First-principles data

At the DFT (r2SCAN) level, monoclinic Cu2NiV2O8 in P21/c (temperature: 300) shows a 4ph scattering rate Γ_4ph normalised by the total rate for heat-carrying modes at 300 K (BTE with r2SCAN force constants) of 5.8 % and a Λ at κ_cum/κL = 0.5 (r2SCAN phonon BTE, 300 K) of 45.7 nm.

At the r2SCAN, with independent particles level, trigonal Li2Cu2ScTe4 in P-3m1 (gap: HSE06, wavelength: 248, period: 100, width: 30, height: 150) shows a Re(ñ) of the film at 248 nm of 2.50 and a 248 nm k value of the film of 2.12.